Computed values

Compound	Space group	Theory	V/N [Å3/atom]
Ge3Sn	P-4m2	LDA	25.4